{"compound": "Cu", "space_group": "Fm-3m", "system": "interstitial O paired with Si substituting for Cu, 108-site supercell", "method": "RPBE on rescaled r2SCAN geometries", "remark": "not checked against measurements; only an order of magnitude, with no vibrational entropy", "log₁₀ K_pair at 100 °C (dilute-limit equilibrium ratio of pair concentration to the product of isolated-solute concentrations, all per host atom)": 11.0, "log₁₀ K_pair at 400 °C (dilute-limit equilibrium ratio of pair concentration to the product of isolated-solute concentrations, all per host atom)": 6.5}
{"compound": "Mo", "space_group": "Im-3m", "system": "interstitial C paired with Ti substituting for Mo, 108-site supercell", "method": "PBEsol on rescaled r2SCAN geometries", "remark": "not checked against measurements; the interaction reaches far, so further shells and periodic images may matter; only an order of magnitude, with no vibrational entropy", "log₁₀ K_pair at 100 °C (dilute-limit equilibrium ratio of pair concentration to the product of isolated-solute concentrations, all per host atom)": 4.0, "log₁₀ K_pair at 400 °C (dilute-limit equilibrium ratio of pair concentration to the product of isolated-solute concentrations, all per host atom)": 2.5}
{"compound": "Al", "space_group": "Fm-3m", "system": "interstitial O paired with Mg substituting for Al, 108-site supercell", "method": "PBEsol on rescaled r2SCAN geometries", "remark": "not checked against measurements; takes r2SCAN's k-mesh correction, which is too large for this functional; only an order of magnitude, with no vibrational entropy", "log₁₀ K_pair at 100 °C (dilute-limit equilibrium ratio of pair concentration to the product of isolated-solute concentrations, all per host atom)": 3.2, "log₁₀ K_pair at 400 °C (dilute-limit equilibrium ratio of pair concentration to the product of isolated-solute concentrations, all per host atom)": 2.1}
{"compound": "intermetallic NiAl", "space_group": "Pm-3m", "system": "Ti–C complex, with Ti substituting for Al and C sitting off-center in the Ni vacancy,, CsCl type structure, 108-site supercell", "method": "PBEsol on rescaled r2SCAN geometries", "remark": "not checked against measurements; the lone C has another site of nearly the same energy; may include binding to the vacancy beside C; only an order of magnitude, with no vibrational entropy", "log₁₀ K_pair at 100 °C (dilute-limit equilibrium ratio of pair concentration to the product of isolated-solute concentrations, all per host atom)": 12.4, "log₁₀ K_pair at 400 °C (dilute-limit equilibrium ratio of pair concentration to the product of isolated-solute concentrations, all per host atom)": 7.3}
{"compound": "Rh", "space_group": "Fm-3m", "system": "interstitial O paired with Al substituting for Rh, 108-site supercell", "method": "RPBE on rescaled r2SCAN geometries", "remark": "not checked against measurements; the interaction reaches far, so further shells and periodic images may matter; only an order of magnitude, with no vibrational entropy", "log₁₀ K_pair at 100 °C (dilute-limit equilibrium ratio of pair concentration to the product of isolated-solute concentrations, all per host atom)": 11.4, "log₁₀ K_pair at 400 °C (dilute-limit equilibrium ratio of pair concentration to the product of isolated-solute concentrations, all per host atom)": 6.6}
{"compound": "Ir", "space_group": "Fm-3m", "system": "O–O complex, with each O sitting off-centre in its own Ir vacancy,, 108-site supercell", "method": "DFT (r2SCAN)", "remark": "not checked against measurements; may include binding to the vacancy beside O; the two sharing one site, which wasn't tried, may be lower; the interaction reaches far, so further shells and periodic images may matter; only an order of magnitude, with no vibrational entropy", "log₁₀ K_pair at 100 °C (dilute-limit equilibrium ratio of pair concentration to the product of isolated-solute concentrations, all per host atom)": 9.4, "log₁₀ K_pair at 400 °C (dilute-limit equilibrium ratio of pair concentration to the product of isolated-solute concentrations, all per host atom)": 5.2}
{"compound": "intermetallic CuAl2", "space_group": "I4/mcm", "system": "interstitial O paired with Ti substituting for Al, θ phase structure, 96-site supercell", "method": "DFT (r2SCAN)", "remark": "not checked against measurements; the interaction reaches far, so further shells and periodic images may matter; only an order of magnitude, with no vibrational entropy", "log₁₀ K_pair at 100 °C (dilute-limit equilibrium ratio of pair concentration to the product of isolated-solute concentrations, all per host atom)": 2.0, "log₁₀ K_pair at 400 °C (dilute-limit equilibrium ratio of pair concentration to the product of isolated-solute concentrations, all per host atom)": 1.5}